{"formula": "HfTi2SiC4", "sg": "P3m1, #156", "xc": "DFT-LDA", "elastic constant C13 [GPa]": 143.4, "elastic constant C33 [GPa]": 212.8, "elastic constant C44 [GPa]": 52.01, "Poisson's ratio (Hill average)": 0.356, "longitudinal speed of sound in a polycrystal [km/s]": 6.658, "transverse speed of sound in a polycrystal [km/s]": 3.149}
{"formula": "Ba2ScAuO4 (barium scandium gold oxide)", "sg": "P4/mmm, #123", "xc": "DFT (PBEsol)", "elastic constant C13 [GPa]": 48.81, "elastic constant C33 [GPa]": 232.4, "elastic constant C44 [GPa]": 12.09, "Poisson's ratio (Hill average)": 0.343}
{"formula": "HgGeF6", "sg": "R-3", "xc": "PBEsol+D3", "elastic constant C13 [GPa]": 34.55, "elastic constant C33 [GPa]": 67.47, "elastic constant C44 [GPa]": 31.18, "Poisson's ratio (Hill average)": 0.327, "longitudinal speed of sound in a polycrystal [km/s]": 3.205, "transverse speed of sound in a polycrystal [km/s]": 1.625}
{"formula": "ZnZr2Ti intermetallic", "sg": "P4/mmm, #123", "xc": "DFT (PBEsol)", "remark": "doubtful: it relaxed to a cell whose proportions differ from the given one's by over 8%", "elastic constant C13 [GPa]": 100.8, "elastic constant C33 [GPa]": 132.2, "elastic constant C44 [GPa]": 66.60, "Drude plasma energy (mean over directions) [eV]": 4.211, "Drude plasma energy (in the basal plane) [eV]": 4.605, "Drude plasma energy (along c) [eV]": 3.284}